PBEsol predicts that V₂Pd₃S₈ (P-3m1) has a computed band gap of 0.85 eV.